At the DFT (r2SCAN) level, a v_O (q = 0) center in Cd2ScSbO6 (P21/c, No. 14) shows a net moment change per monovacancy (ΔM_vac) of 0.00 μ_B.

At the DFT (r2SCAN) level, a v_N (q = 0) center in Sr8Mn2FeN8 (C2/m, No. 12) shows a net moment change per monovacancy (ΔM_vac) of 1 μ_B.

At the DFT (r2SCAN) level, Cu2Cd Laves phase (P63/mmc, No. 194) shows a net magnetization of 0.00 μB per atom.

According to DFT (r2SCAN), Zr6Nb2O17 (C2, No. 5) has a net magnetization of 0.00 μB per atom.

According to DFT (r2SCAN), Tm2MoAl3 (R-3m, No. 166) (remark: 4f moments left out; the magnetic order is undecided) has a maximum local magnetic moment of 0.18 μ_B, a μ_0M_s of 0.05 T, a spin polarization ratio at the Fermi energy (absolute value) of 5 % and an energy of the lowest non-ferromagnetic order relative to the ferromagnetic state of 0.0 meV per magnetic atom.

At the the study of a defect in HSE06 (with r²SCAN's lattice and size correction) level, I on O's site in SmOF (R-3m) (remark: 4f levels left out) shows a depth of the defect donor level from the conduction band edge (HSE06 hybrid functional) of 1.09 eV, a defect acceptor charge transition level (CTL) relative to E_V from the HSE06 hybrid functional of 5.51 eV and a depth of the deepest CTL from the closest band edge (HSE06 hybrid functional) of 1.09 eV.

At the DFT (r2SCAN) level, CaCu6Ga6(010) surface (Immm, No. 71) (remark: on the Ga side of (010), N next to Ga, H to Cu) shows a NH3 dissociation barrier relative to the adsorbed molecule at the r2SCAN level of 1.42 eV, a NH3 dissociation barrier starting from the gas-phase molecule at the r2SCAN level of 0.61 eV, a DFT-r2SCAN energy of side-by-side NH3 dissociation products of -0.32 eV and a DFT-r2SCAN transition-state energy for bond cleavage in NH3 of 0.609 eV.

According to r²SCAN+U, Mn2FeCr3O8(0001) surface (R-3m, No. 166) (remark: may be polar) has a γ_surf of 1.86 J/m².

According to hybrid DFT (HSE06), La7Cu16FeO32 (C2, No. 5) has a calculated energy band gap of 1.71 eV.

According to DFT (r2SCAN), Ni15ZnSi24 (P3m1) has a density of 5.18 g/cm3, a decomposition energy (negative if stable) of 48 meV/atom, an atomisation energy per atom of 4.92 eV per atom and a DOS(E_F) of 0.24 per eV per atom.

At the DFT (r2SCAN) level, Tb2Ir2Cu (Immm, No. 71) shows a density of 13.06 g/cm3, a decomposition energy (negative if stable) of -3 meV/atom and a DOS(E_F) of 0.56 per eV per atom.

According to DFT (r2SCAN), Al31BSb16P16(30-1) surface (C2, No. 5) has a γ_surf of 0.79 J/m².

According to a hydrogen-like model (on r²SCAN's band mass), a F_i center in Cu2CdGeTe2S2 (C2, No. 5) (remark: a hydrogen-like estimate) has a defect acceptor level above the valence band edge of 0.04 eV and a deepest defect level measured from the nearest band edge of 0.04 eV.

According to DFT (r2SCAN), ZrNiSi2 (Cmcm, No. 63) has a net magnetization of 0.00 μB per atom.

According to DFT (r2SCAN), Mg3HfCu8 (P3m1, No. 156) has a calculated energy band gap of 0.00 eV.

According to r²SCAN with independent particles and HSE06's gap, Cu16Cd7ZnSi8S32 (Cm) (gap: HSE06, wavelength: 589, thickness: 500) has a polarization anisotropy of the absorption onset of 0.18 eV, a linear absorption coefficient at a wavelength of 589 nm of 0.00 per μm, a photovoltaic efficiency limit for an absorber thickness of 500 nm of 11.0 % and an ion-clamped dielectric constant within the independent-particle approximation (IPA) of 6.04.